DFT results

InGa₄P₄Sb (#8); HSE06; theoretical direct band gap: 1.471 eV
HfSn₃S₇Se (#160), -2.4% isotropic strain within the (0001) plane; SCAN; theoretical direct band gap: 0.895 eV
Ba₆SiGeO₂ (#121), +3% strain along the [110] axis, no transverse cell relaxation; HSE06; theoretical direct band gap: 0.331 eV
tetragonal pentaerythritol (C₅H₁₂O₄), under 4 GPa; PBEsol+D3(BJ); theoretical direct band gap: 5.276 eV
CaPtO₃ (#63), strained +2.25% in shear between [100] and [010]; WC; theoretical direct band gap: 1.245 eV
AgZnSeH (#166), in the NaZnSeH lattice; LDA; theoretical direct band gap: 1.576 eV
Na₂CdBr₄ (#65), uniaxial [001] strain of -0.75%; HSE06; theoretical direct band gap: 4.389 eV; 50th-percentile optical transition energy: 9.508 eV; strain-induced change in total energy: 0.209 meV atom⁻¹; σ (uniaxial, tension positive): -0.241 GPa
In2ZrI6 (P-31m), at 3 GPa; HSE06; theoretical direct band gap: 0.722 eV
CuInSi₂O₆ (#146); sX-LDA; theoretical direct band gap: 3.007 eV
Al₂B₄N₃As₃ (#38), in the Ga₂B₄N₃As₃ lattice; HSE06+D3(BJ); theoretical direct band gap: 1.442 eV; hole conductivity effective mass (directional harmonic mean): 0.463 mₑ
Mg₂Hg₂S₃Se (#160); HSE06; theoretical direct band gap: 1.151 eV
LaYScAlO6 (R3), +0.8% biaxial strain in the (0001) plane; LDA; theoretical direct band gap: 4.319 eV
NaCdF₃ (#161), uniaxial [11-20] strain of -2%; PBEsol; theoretical direct band gap: 3.375 eV
C₆BrCl₂N₃O₆ (#5), under 1.5 GPa; CAM-B3LYP; theoretical direct band gap: 6.951 eV
InSe (C2/m), -1.5% biaxial strain in the (100) plane; HSE06+D3 (remark: doubtful: the k-points may have missed a band edge, or a crossing of bands); theoretical direct band gap: 2.159 eV; vs experiment: unstrained InSe (layered): smallest direct gap = 1.42 eV (optical)
K₂SnAs₂ (#72); PBEsol+D3; theoretical direct band gap: 1.052 eV
LiBSe₂ (#122); r2SCAN; theoretical direct band gap: 2.401 eV
Ba₂SrWO₆ (#12), +0.75% isotropic strain within the (010) plane; HSE06; theoretical direct band gap: 4.453 eV; strain-induced change in total energy: 0.908 meV atom⁻¹; mean in-plane stress σ_∥ (positive = tensile): 1.437 GPa
CTe₂ (#136); DD-RSH-CAM; theoretical direct band gap: 2.428 eV
NbOBrI2 (C2/m), +1% biaxial strain in the (010) plane; vdW-DF-C09; theoretical direct band gap: 0.603 eV
ordered Mg₀.₅Zn₀.₅Se (#160); sX-LDA; theoretical direct band gap: 2.471 eV
Cs₂NaScCl₆ double perovskite, +1% isotropic strain within the (001) plane; DD-r2SCANH; theoretical direct band gap: 7.707 eV
SnC (#186); HSE06@PBE; theoretical direct band gap: 1.587 eV
SrGe₄Se₄S (#71); LDA; theoretical direct band gap: 0.740 eV